First-principles data

* BaZn₂SnSi [I4mm], Mössbauer hyperfine parameters of 119Sn: DFT-r2SCAN isomer shift against CaSnO3 or SnO2 (Sn) 1.83 mm/s, quadrupole splitting (Sn) -0.83 mm/s, field gradient Vzz (Sn) 10.1 ×10²¹ V/m², field gradient's asymmetry (Sn) 0.00
* Sr₂RhSnO₆ [P2₁/c], Mössbauer hyperfine parameters of 119Sn: DFT-r2SCAN isomer shift against CaSnO3 or SnO2 (Sn) 0.13 mm/s, quadrupole splitting (Sn) 0.30 mm/s, field gradient Vzz (Sn) -3.58 ×10²¹ V/m², field gradient's asymmetry (Sn) 0.36
* KSn₂VF₈ [P1̄], Mössbauer hyperfine parameters of 119Sn: r²SCAN+rVV10 isomer shift against CaSnO3 or SnO2 (Sn) 3.49 mm/s, quadrupole splitting (Sn) 1.59 mm/s, field gradient Vzz (Sn) -18.9 ×10²¹ V/m², field gradient's asymmetry (Sn) 0.29
* SrPd₃Sn₂ [P6/mmm], Mössbauer hyperfine parameters of 119Sn: DFT-r2SCAN isomer shift against CaSnO3 or SnO2 (Sn) 1.71 mm/s, quadrupole splitting (Sn) 1.27 mm/s, field gradient Vzz (Sn) -15.3 ×10²¹ V/m², field gradient's asymmetry (Sn) 0.00
* PtSn₄ [Ccce], Mössbauer hyperfine parameters of 119Sn: DFT-r2SCAN isomer shift against CaSnO3 or SnO2 (Sn) 2.39 mm/s, quadrupole splitting (Sn) -0.25 mm/s, field gradient Vzz (Sn) 2.82 ×10²¹ V/m², field gradient's asymmetry (Sn) 0.71
* BaSr₂Ga₂Sn₂ [Immm], Mössbauer hyperfine parameters of 119Sn: DFT-r2SCAN isomer shift against CaSnO3 or SnO2 (Sn) 1.88 mm/s, quadrupole splitting (Sn) 0.90 mm/s, field gradient Vzz (Sn) 9.38 ×10²¹ V/m², field gradient's asymmetry (Sn) 0.99
* Ag₂CdSnSe₃S [Cm], Mössbauer hyperfine parameters of 119Sn: r²SCAN+rVV10 isomer shift against CaSnO3 or SnO2 (Sn) 1.62 mm/s, quadrupole splitting (Sn) 0.06 mm/s, field gradient Vzz (Sn) -0.66 ×10²¹ V/m², field gradient's asymmetry (Sn) 0.68
* Ag₂SnSe₃ [Fdd2], Mössbauer hyperfine parameters of 119Sn: r²SCAN+rVV10 isomer shift against CaSnO3 or SnO2 (Sn) 1.71 mm/s, quadrupole splitting (Sn) 0.75 mm/s, field gradient Vzz (Sn) -8.71 ×10²¹ V/m², field gradient's asymmetry (Sn) 0.44
* KAcSnO₄ [I4mm], Mössbauer hyperfine parameters of 119Sn: DFT-r2SCAN isomer shift against CaSnO3 or SnO2 (Sn) 0.17 mm/s, quadrupole splitting (Sn) 0.68 mm/s, field gradient Vzz (Sn) -8.16 ×10²¹ V/m², field gradient's asymmetry (Sn) 0.00
* SnP (tin monophosphide) [P4/mmm], Mössbauer hyperfine parameters of 119Sn: DFT-r2SCAN isomer shift against CaSnO3 or SnO2 (Sn) 2.44 mm/s, quadrupole splitting (Sn) 1.36 mm/s, field gradient Vzz (Sn) -16.5 ×10²¹ V/m², field gradient's asymmetry (Sn) 0.00
* Sc₇SnS₅ [Cmcm], Mössbauer hyperfine parameters of 119Sn: DFT-r2SCAN isomer shift against CaSnO3 or SnO2 (Sn) 1.82 mm/s, quadrupole splitting (Sn) -0.59 mm/s, field gradient Vzz (Sn) 6.83 ×10²¹ V/m², field gradient's asymmetry (Sn) 0.49
* YPd4CuSn2 [R-3m], 119Sn Mössbauer spectrum: DFT-r2SCAN isomer shift against CaSnO3 or SnO2 (Sn) 1.58 mm/s, quadrupole splitting (Sn) -0.68 mm/s, field gradient Vzz (Sn) 8.16 ×10²¹ V/m², field gradient's asymmetry (Sn) 0.00